Simulation summary

diamond cubic Si (Fd3̄m), interstitial Ca atom, most stable configuration of each charge state by HSE (remark: the spin is unsure; it may have changed its form; a charge isn't stable at this strain) → change in defect formation energy at +2% biaxial strain in the (001) plane, most favorable orientation, charge state 0 -474 meV